We ran B3LYP-D4/C-PCM on the first transition state in the aqueous cleavage of the Si-H bond of SiH2(SiH3)-H (a cluster model of silicon) by water (helped by NH3) (3 further explicit waters, etchant at 1 mol/L, associative path; at this point: Si-O forms and H transfer) and found that its Si–H(leaving group) distance is 1.486 angstrom, its imag. freq. (abs. value) is 132 cm-1, its internuclear distance of the nascent Si–O bond is 2.279 angstrom and its angle of the bond being formed to the leaving-group bond is 81 °.